Computed values

We ran r2SCAN+D3(BJ) on tetragonal O [P41212] and found that its net moment is 1.00 μB/atom.
When monoclinic Ag2Co8Ni [C2/m] is calculated with hybrid DFT (HSE06), the net moment is 1.50 μB/atom.
We ran PBEsol+SOC on BaMoH6 [R-3m] and found that its net moment is 0.28 μB/atom.
When monoclinic Cu2Zn2F7 [C2/m] is calculated with hybrid DFT (HSE06), the net moment is 0.09 μB/atom.